r²SCAN + T-matrix and Boltzmann transport run on zinc-blende GaSb [F-43m], Ge on Ga's site, charge +1, no free-carrier scattering (remark: this method missed its lab check on dopants that give free carriers; the defect's scattering is probably a little low; the change in the bonds probably reaches beyond the atoms calculated) finished: lattice thermal conductivity (LTC) with 1 × 10^17 defects/cm^3 at room temperature = 36.3 W m-1 K-1, κL at room temperature with 1 × 10¹⁸ defects/cm³ = 36.2 W m-1 K-1, κL at room temperature with 1 × 10¹⁹ defects/cm³ = 36.0 W m-1 K-1, κ_latt(300 K) at a defect concentration of 1×10²⁰ cm⁻³ = 34.3 W m-1 K-1, phonon heat conductivity for 1 × 10²¹ defects per cubic centimeter at room temperature = 26.3 W m-1 K-1
r²SCAN run on asymmetric Σ75 grain boundary (3 -4 0)/(2 -11 10) (52.2°) of Cu (fcc) with F at the interface, lowest-energy configuration from the search, coverage 2.09 nm⁻² (remark: not checked against measurements) finished: average E_seg per solute atom with respect to the preferred site in bulk Cu, negative if bound = -1.36 eV
transition-state theory on rev-vdW-DF2//r²SCAN+rVV10 (no better than guessing on published processes) run on bare TiN(100) versus methylated amorphous SiO2 (a model of SiOCH), with 2.8 Si-CH3 and 1.4 OH per nm², initial uptake of bis(ethylcyclopentadienyl)ruthenium after the inhibitor pyrrole (100 Pa; a full layer wherever it stays), partial pressure of the precursor: 10 Pa (remark: this method missed its lab check on sticking probabilities; first steps on ideal surfaces, not a film's selectivity; one patch of a glass that a learned potential made; the limits are for a further step that takes 1 s or no time; the slab may have a lower form; this approach missed its lab check on selectivity; uptake on SiOCH may be too high; uptake on TiN(100) is rough) finished: lower limit of log10(uptake rate on TiN(100) / uptake rate on SiOCH) at 150 °C = -19.2, lower limit of log10(uptake rate on TiN(100) / uptake rate on SiOCH) at 250 °C = -16.6, lower limit of log10(uptake rate on TiN(100) / uptake rate on SiOCH) at 350 °C = -16.7, upper limit of the base-10 logarithm of the uptake rate on TiN(100) relative to SiOCH at 150 °C = -9.0, upper limit of the base-10 logarithm of the uptake rate on TiN(100) relative to SiOCH at 250 °C = -8.2, upper limit of the base-10 logarithm of the uptake rate on TiN(100) relative to SiOCH at 350 °C = -7.5
PBEsol run on hexagonal cobalt (Co) [P63/mmc], freestanding 1.19-nm-thick (0001)-oriented thin film, 6 monolayers, 300 K, transport along [11-20] (remark: not checked against measurements; a lower magnetic state may have been missed) finished: width-normalized ballistic conductance = 18.5 G₀/nm, ballistic conductance per unit area = 1.20 ×10¹⁵ S/m², Sharvin conductance per unit area relative to the bulk value = 1.08, fraction of bulk conductivity at the same constant scattering time = 1.17, majority-spin fraction of the ballistic conductance = 43 %
B2GP-PLYP-D3(BJ)//ωB97X-D3(BJ) run on gas-phase dissociation ZnCl2(py) → ZnCl(py) + Cl, py: pyridine (remark: not checked against measurements) finished: D_0 = 4.71 eV
r²SCAN+rVV10 run on (100)-oriented nickel with a clean surface, etch step HBr(g) → Br (on 4 Ni) + H (on 4 Ni) (HBr breaking its H-Br bond), surface area of 0.96 nm² per cell finished: ZPE correction to the reaction energy (separated reactants → product) = -0.03 eV
r²SCAN run on a-In-Zn-O (cation ratio In:Zn = 1:5), O atom (bonded to 1 In and 3 Zn; 2.96 Å from the defect) (the lower in coupling of 2 such) at an O vacancy holding one H (charge +1; as H on metal; the missing O was bonded to 4 Zn; nearest metals Zn at 1.9 Å, Zn at 2.0 Å, Zn at 2.0 Å, Zn at 2.8 Å and Zn at 3.1 Å) (remark: such values missed their lab check; a learned potential made the glass) finished: ¹⁷O C_Q = -1.57 MHz, EFG asymmetry parameter η = 0.63
RPBE//r²SCAN+rVV10 run on fluorinated (-111) facet of m-ZrO2 carrying 18.0 F per square nanometre, ligand transfer F* + BCl3 → Cl* + BFCl2, which hands Cl to a top Zr atom (originally bonded to 5 F and 3 O), surface area of 1.33 nm² per cell (remark: r2SCAN+rVV10 missed its lab check on barriers; a higher saddle may lie on the way; includes a rearrangement after desorption; the starting site has a lower form; the surface is metastable, as it has a lower form; this method's largest rise lies between other states) finished: max_(i<j) (Ej − Ei) along the reaction path, including desorption = 1.51 eV
PBE0-D3(BJ) run on gas-phase reaction cyclo[CH(CH3)CH2CH2CH2CH2CH2] → cyclo[CH(CH3)CH2CH2CHCHCH2] + H2 (remark: not checked against measurements) finished: ΔH_rxn at 298 K = 132.0 kJ mol⁻¹, ΔrS(298 K, 1 bar) = 133 J/(mol K)
optB88-vdW//r²SCAN+rVV10 run on bare Ru(0001), full inhibitor layer of methanesulfonic acid (bound by MeSO3H → CH3SO3* + ½ H2), 1.57 nm² cell, 5.7 molecules per nm² (remark: r2SCAN+rVV10 missed its lab check on layers' densities and losses) finished: mean ΔE_rxn per molecule = -1.82 eV, energy change on re-adsorption of the most loosely bound inhibitor molecule = -1.18 eV
optB88-vdW//r²SCAN+rVV10 run on methyl-functionalized amorphous SiO2 (model of SiOCH) with 2.8 Si-CH3/nm² and 1.4 OH/nm², reaction BuPO3H2 → O2P(OH)Bu* + H* (by O-H scission, opening one of the surface's Si-O bonds; BuPO3H2 = butylphosphonic acid), A = 1.45 nm² per cell (remark: r2SCAN+rVV10 missed its lab check on barriers; a lower path may exist; one patch of a glass that a learned potential made; the slab may have a lower form) finished: energy barrier with respect to the adsorbed state = 1.57 eV, transition-state energy relative to the separated reactants = 0.15 eV
rev-vdW-DF2 run on the reaction CH3* → CH2* + H* on Si-terminated NbSi2(10-12) (remark: the barrier may be too low, as DFT didn't follow the whole path) finished: transition-state C–H bond length for the bond being broken = 1.76 Å, magnitude of the TS imaginary frequency with the slab atoms held fixed = 666 cm-1, net Bader charge on the adsorbate in the activated complex = -1.20 e, zero-point vibrational energy correction to the forward reaction barrier = -0.14 eV